Simulation summary

crystal	space group	system	method	result
cubic double perovskite strontium aluminum niobate	-	+3% biaxial strain parallel to (001), zero out-of-plane strain	r2SCAN	strain energy 26.12 meV atom⁻¹; mean in-plane stress σ_∥ (positive = tensile) 10.88 GPa
SrO4	C2/c	-	LDA	V/N 11.5 Å3/atom